Simulation summary

We ran PET-OMat-S (machine-learned potential) on Zr5TaIr2 (P-4m2) and found that its shear modulus (VRH average) is 20.87 GPa, its VRH Young's modulus is 59.83 GPa, its largest normal-mode wavenumber at the simulation cell's Brillouin-zone center is 256.9 cm^-1, its energy relative to the composition-weighted average of Zr₃Ir and Ta₃Ir in their Pm3̄n forms is 28.28 meV/atom and its ν (Hill average) is 0.434. We ran PET-OMat-S (machine-learned potential) on CuPt₂Co (P4/mmm) and found that its shear modulus (VRH average) is 78.78 GPa, its VRH Young's modulus is 207.2 GPa, its C11 is 329.5 GPa, its C12 is 92.92 GPa, its C13 is 149.7 GPa and its C33 is 238.2 GPa.